m-ZrO2(001) surface hydroxylated with 7.5 bridge-bonded OH per nm², reaction O-HfCl3* + H2O → O-HfCl2(OH)* + HCl (co-reactant's ligand exchange; following O-H* + HfCl4 → O-HfCl3* + HCl; the grafted Hf is bonded to two O and one OH of the surface), 1.07 nm² surface cell by transition-state theory on rev-vdW-DF2//r2SCAN+rVV10 (remark: r2SCAN+rVV10 missed its lab check on barriers; a higher saddle may lie on the way; a lower path may exist; other bonds change too; the barrier may be largely the molecule's release from another site; the products lie above the transition state) => lg(k/s⁻¹), adsorbed state → TS, at 400 °C 5.4
amorphous In-Ga-Zn oxide (In:Ga:Zn = 4:1:1), In atom (bonded to 5 O; 3.89 Å from the defect) at an O vacancy holding two H (charge +2; as one H on metal and a hydroxyl; the missing O was bonded to 3 In and 1 Ga; nearest metals In at 2.2 Å, In at 2.2 Å, In at 2.3 Å, Ga at 2.4 Å and In at 3.1 Å) by LAK on r2SCAN geometries (remark: such values missed their lab check, which had only other elements; a learned potential made the glass) => QCC C_Q for In-115 -110 MHz